Calculated properties

LaRh2Pt (#166) was studied in r²SCAN, where its mean Bader charge (La) equals 1.53 e, its mean Bader charge (Rh) equals -0.41 e and its mean Bader charge (Pt) equals -0.71 e.

Within r²SCAN+rVV10, Y6InSe3 (P21/m) is found to have a mean Bader charge (Y) of 1.25 e, a mean Bader charge (In) of -2.21 e and a mean Bader charge (Se) of -1.76 e.

CsAgSe4 (#19) was studied in r²SCAN+rVV10, where its mean Bader charge (Cs) equals 0.80 e, its mean Bader charge (Ag) equals 0.27 e and its mean Bader charge (Se) equals -0.27 e.

FrLiCdSe2 (#119) was studied in r²SCAN+rVV10, where its mean Bader charge (Fr) equals 0.80 e, its mean Bader charge (Li) equals 0.88 e, its mean Bader charge (Cd) equals 0.67 e and its mean Bader charge (Se) equals -1.18 e.

Within r²SCAN, Rb5ThO5 (#12) is found to have a mean Bader charge (Rb) of 0.81 e, a mean Bader charge (Th) of 2.63 e and a mean Bader charge (O) of -1.33 e.

Ag2In2SiSe6 (#9) was studied in r²SCAN+rVV10, where its mean Bader charge (Ag) equals 0.36 e, its mean Bader charge (In) equals 1.14 e, its mean Bader charge (Si) equals 2.29 e and its mean Bader charge (Se) equals -0.88 e.

Within r²SCAN+U, Fe2Cr3O12 (#14) is found to have a mean Bader charge (Fe) of 2.05 e, a mean Bader charge (Cr) of 2.24 e and a mean Bader charge (O) of -0.90 e.

CdI (#164) was studied in r²SCAN+rVV10, where its mean Bader charge (Cd) equals 0.45 e and its mean Bader charge (I) equals -0.45 e.